Computed values

bilayer of GaSe-type GaInS2 (S-Ga-In-S from the bottom) on ZrS2 midway between AbC AbbA and AbC BccB stacking, sites lettered from the bottom, anions in capitals, strained to a common lattice by LDA (remark: not checked against measurements) -> energy relative to AbC AbbA stacking 27.69 meV per unit cell, vertical distance between the nearest atomic planes of adjacent layers 3.000 Å, potential step (top vacuum minus bottom vacuum) -328.0 mV